DFT results

Ba2CaCrN4 (Pmmn, orthorhombic) by r2SCAN -> abs(C_Q) for Ca 4.03 MHz, highest-frequency Ca NQR line 0.864 MHz, electric field gradient V_zz at Cr -3.34 ×10²¹ V/m², EFG asymmetry parameter η at the Cr site 0.18, abs(C_Q) for Cr 12.1 MHz, highest-frequency Cr NQR line 6.09 MHz
Ir3TaZr2 (Immm, orthorhombic) by r2SCAN -> abs(C_Q) for Ta 842 MHz, highest-frequency Ta NQR line 179 MHz
In2AlCrTe6 (C2/c) by r²SCAN+rVV10 -> abs(C_Q) for Al 4.57 MHz, highest-frequency Al NQR line 1.37 MHz, electric field gradient V_zz at Cr 1.13 ×10²¹ V/m², EFG asymmetry parameter η at the Cr site 0.50, abs(C_Q) for Cr 4.10 MHz, highest-frequency Cr NQR line 2.14 MHz
KLiSe2Sn (C2/m, monoclinic) by r²SCAN+rVV10 -> abs(C_Q) for Li 0.047 MHz, highest-frequency Li NQR line 0.025 MHz, electric field gradient V_zz at Sn -15.5 ×10²¹ V/m², EFG asymmetry parameter η at the Sn site 0.33
Ir2TiZr2 (Immm, orthorhombic) by r2SCAN -> abs(C_Q) for Ti 51.8 MHz, highest-frequency Ti NQR line 10.7 MHz
AuGeS (Pca21, orthorhombic) by r2SCAN -> abs(C_Q) for S 8.29 MHz, highest-frequency S NQR line 4.26 MHz
AuCu4Zn (P6/mmm, hexagonal) by r2SCAN -> abs(C_Q) for Zn 12.6 MHz, highest-frequency Zn NQR line 3.78 MHz
Li2MoO6Pa (P-1, triclinic) by r2SCAN -> abs(C_Q) for Mo 2.23 MHz, highest-frequency Mo NQR line 0.644 MHz
GeLa2Te (R-3m, rhombohedral) by r²SCAN+rVV10 -> abs(C_Q) for Ge 5.52 MHz, highest-frequency Ge NQR line 0.919 MHz, electric field gradient V_zz at Te -1.24 ×10²¹ V/m², EFG asymmetry parameter η at the Te site 0.00
ClO4ReSr (C2/m, monoclinic) by r2SCAN -> abs(C_Q) for Re 294 MHz, highest-frequency Re NQR line 81.9 MHz, electric field gradient V_zz at Cl 1.73 ×10²¹ V/m², EFG asymmetry parameter η at the Cl site 0.18, abs(C_Q) for Cl 3.42 MHz, highest-frequency Cl NQR line 1.72 MHz
AlMn2V (P4/mmm, tetragonal) by r2SCAN -> abs(C_Q) for V 0.314 MHz, highest-frequency V NQR line 0.067 MHz, electric field gradient V_zz at Al 1.13 ×10²¹ V/m², EFG asymmetry parameter η at the Al site 0.00, abs(C_Q) for Al 4.01 MHz, highest-frequency Al NQR line 1.20 MHz
N4ScTaTi2 (P2/m, monoclinic) by r2SCAN -> abs(C_Q) for Ta 351 MHz, highest-frequency Ta NQR line 73.8 MHz